Simulation summary

hexagonal Zr$_{2}$AlN (10$\bar{1}$0) (space group P6$_{3}$/mmc) was studied in the study of adsorption in BEEF-vdW (on RPBE's structures), where its spread of the adsorption energy of O over BEEF-vdW's ensemble equals 0.37 eV. rhombohedral CaZr$_{4}$Se$_{8}$ (space group R$\bar{3}$m) was studied in DFT (r2SCAN), where its density equals 4.99 g/cm³, its energy above competing phases equals -2 meV/atom, its cohesive energy equals 5.17 eV/atom and its states at Fermi level equals 0.36 per eV per atom.